DFT results

tantalum (Ta) (space group #229), B interstitial at the 1/2⟨111⟩ 71° mixed dislocation, 1/2⟨111⟩(110) slip system, dislocation line along ⟨111⟩, one defect every 8.5 Å along the dislocation; DFT (PBEsol); distance between B and its closest neighboring atom at the core: 2.26 Å; q_Löwdin(B) at the dislocation core: -0.79 e; lowest-energy site to core center distance: 0.8 Å; ΔV/V (Voronoi) of its most favorable site in the clean core: 0.3 %
silicon carbide (SiC) (space group #186), boron interstitial at an a-type edge dislocation threading along [0001], 4H stacking, [0001] line with b = 1/3⟨11-20⟩, glide on (1-100), lowest-energy reconstruction found for the core, single defect per 10.1 Å length of dislocation; r2SCAN meta-GGA; nearest-neighbor distance of B at the dislocation core, charge state 0: 1.55 Å; Löwdin Q(B), core site, charge state 0: -0.07 e; local magnetic moment of B at the dislocation core, charge state 0 (Hirshfeld partitioning): 0.01 Bohr magnetons; distance r from the core center, most stable site, charge state 0: 0.3 Å; excess Voronoi volume, in the undecorated dislocation core, of the lowest-energy site for defect charge 0: 21.8 %